rev-vdW-DF2 run on CCH2CH2CCCH2CHC adsorbed on Ru(0001) finished: Bader charge on the adsorbate (net) = -1.26 e, ΔΦ upon adsorption (1 adsorbate per 1.02 nm²) = -0.92 eV, highest-frequency harmonic mode of the adsorbate = 3030 cm-1
rev-vdW-DF2 run on BH2 on F/Ir(111) at an F precoverage of 13.6 atoms/nm², in-plane cell area 1.03 nm² finished: Bader charge on the adsorbate (net) = 0.45 e, work function change upon adsorption, ΔΦ = -0.44 eV, highest-frequency harmonic mode of the adsorbate = 2612 cm-1
r2SCAN+rVV10 run on Cl(ads) on bare RuAl(110), atomic adsorption, surface coverage 1.00 /nm² finished: Bader charge on the adsorbate (net, positive for electron loss) = -0.66 e, adsorption-induced work function change = 0.07 eV, absolute value of the Hirshfeld magnetic moment on the adsorbate = 0.00 μB
rev-vdW-DF2 run on CH2NC adsorbed on Mo(110) finished: Bader charge on the adsorbate (net) = -1.32 e, ΔΦ upon adsorption (1 adsorbate per 1.12 nm²) = -0.23 eV, highest-frequency harmonic mode of the adsorbate = 3030 cm-1